DFT results

PBE gives HfZr2TiSi4 (Pm) (-3% biaxial strain in the (001) plane) (remark: doubtful: the average over energy may be far from the value at the Fermi level itself, and can even change the other way) a density of states within about 0.4 eV of the Fermi energy of 0.332 states/eV per atom.
LDA predicts that Co2 Ni3 Si10 (Immm) (uniaxially strained by +3% along [100], zero transverse strain) (remark: doubtful: the average over energy may be far from the value at the Fermi level itself, and can even change the other way) has a density of states within about 0.4 eV of the Fermi energy of 0.195 states/eV per atom.
Measurements on unstrained Mn1 Zn3 (α) find an ordered moment of 2.5 μB (for Mn, neutron diffraction). LDA gives Mn1 Zn3 (P4/mmm) (+0.8% biaxial strain parallel to (001)) a density of states within about 0.4 eV of the Fermi energy of 0.388 states/eV per atom, a maximum local spin moment of 2.940 Bohr magnetons, an energy difference ΔE with respect to the unstrained lattice of 0.758 meV per atom and an average in-plane normal stress (+ tensile, − compressive) of 1.167 GPa.
RPBE gives Nb2WMoO8 (C2/m) (+2.4% biaxial strain in the (100) plane) a density of states within about 0.4 eV of the Fermi energy of 0.453 states/eV per atom, a near-EF spin polarization of -7.56 % and a maximum local spin moment of 1.161 Bohr magnetons.